Simulation summary

## Al (Fm-3m), randomly placed Ag atoms on Al sites, 12.0 per 100 lattice sites
GGA-PBEsol results
d$_{min}$(Ag–Ag): 2.86 angstrom
d$_{min}$(Ag–Al): 2.77 angstrom
d$_{min}$(Al–Al): 2.79 angstrom